Computed values

With derived from HSE06, and from the study of self-trapping (r2SCAN, with the carrier's self-interaction removed), we obtain for rubidium tetraiodozincate (Rb2ZnI4) (P2_1/m, No. 11) a theoretical energy gap minus the level depth of the self-trapped hole polaron of 2.33 eV.
With derived from HSE06, and from the study of self-trapping (r2SCAN+rVV10, with the carrier's self-interaction removed), we obtain for CuPF6 (R-3) a theoretical energy gap minus the level depth of the self-trapped hole polaron of 1.43 eV.
Calculations on Br1 Cl1 Cs2 F4 Te1 (P-1, No. 2) with derived from HSE06, and from the study of self-trapping (r2SCAN, with the carrier's self-interaction removed) yield a theoretical energy gap minus the level depth of the self-trapped hole polaron of 2.08 eV.
With derived from HSE06, and from the study of self-trapping (r2SCAN, with the carrier's self-interaction removed), we obtain for Rb2PdH4 (P42/mnm) a theoretical energy gap minus the level depth of the self-trapped hole polaron of 2.13 eV.
Calculations on Cs6 F34 Nb1 O2 Ta5 (P1, No. 1) with derived from HSE06, and from the study of self-trapping (r2SCAN+rVV10, with the carrier's self-interaction removed) yield a theoretical energy gap minus the level depth of the self-trapped hole polaron of 1.11 eV.
Calculations on Ca10 O26 P6 (P1, No. 1) with derived from HSE06, and from the study of self-trapping (r2SCAN, with the carrier's self-interaction removed) yield a theoretical energy gap minus the level depth of the self-trapped hole polaron of 1.58 eV.
With derived from HSE06, and from the study of self-trapping (r2SCAN, with the carrier's self-interaction removed), we obtain for Li3Cu(SO4)2·2H2O (P1) a theoretical energy gap minus the level depth of the self-trapped hole polaron of 2.12 eV.
Calculations on silicon(IV) oxide (SiO2) (I-42d, No. 122) with derived from HSE06, and from the study of self-trapping (r2SCAN+rVV10, with the carrier's self-interaction removed) yield a theoretical energy gap minus the level depth of the self-trapped hole polaron of 5.57 eV.
Calculations on Ba2 Nb2 O10 Te1 (Pbca, No. 61) with derived from HSE06, and from the study of self-trapping (r2SCAN, with the carrier's self-interaction removed) yield a theoretical energy gap minus the level depth of the self-trapped hole polaron of 2.88 eV.
Calculations on cesium vanadium trioxide (CsVO3) (Pbcm, No. 57) with derived from HSE06, and from the study of self-trapping (r2SCAN+rVV10, with the carrier's self-interaction removed) yield a theoretical energy gap minus the level depth of the self-trapped hole polaron of 3.22 eV.
With derived from HSE06, and from the study of self-trapping (r2SCAN+rVV10, with the carrier's self-interaction removed), we obtain for F1 H1 Se1 Si1 (Pm, No. 6) a theoretical energy gap minus the level depth of the self-trapped hole polaron of 3.53 eV.
Calculations on γ-dicalcium germanate with derived from HSE06, and from the study of self-trapping (r2SCAN, with the carrier's self-interaction removed) yield a theoretical energy gap minus the level depth of the self-trapped hole polaron of 3.42 eV.
Calculations on Ba5 Nb3 O17 Rb3 Ti1 (P1, No. 1) with derived from HSE06, and from the study of self-trapping (r2SCAN, with the carrier's self-interaction removed) yield a theoretical energy gap minus the level depth of the self-trapped hole polaron of 2.66 eV.
Calculations on Br5 Cs3 Cu2 (Pnma, No. 62) with derived from HSE06, and from the study of self-trapping (r2SCAN+rVV10, with the carrier's self-interaction removed) yield a theoretical energy gap minus the level depth of the self-trapped hole polaron of 2.87 eV.
With derived from HSE06, and from the study of self-trapping (r2SCAN, with the carrier's self-interaction removed), we obtain for Ag1 C8 N16 Na15 (Cm, No. 8) a theoretical energy gap minus the level depth of the self-trapped hole polaron of 1.97 eV.
Calculations on potassium metastannate (K2SnO3) (Pnma, No. 62) with derived from HSE06, and from the study of self-trapping (r2SCAN+rVV10, with the carrier's self-interaction removed) yield a theoretical energy gap minus the level depth of the self-trapped hole polaron of 2.18 eV.
Calculations on NaGaGeO4 (Pna21) with derived from HSE06, and from the study of self-trapping (r2SCAN, with the carrier's self-interaction removed) yield a theoretical energy gap minus the level depth of the self-trapped hole polaron of 2.84 eV.
Calculations on Li2CN2 (I4/mmm) with derived from HSE06, and from the study of self-trapping (r2SCAN, with the carrier's self-interaction removed) yield a theoretical energy gap minus the level depth of the self-trapped hole polaron of 3.77 eV.
Calculations on Ag1 Ca7 F48 Ge7 P1 (R3, No. 146) with derived from HSE06, and from the study of self-trapping (r2SCAN, with the carrier's self-interaction removed) yield a theoretical energy gap minus the level depth of the self-trapped hole polaron of 2.51 eV.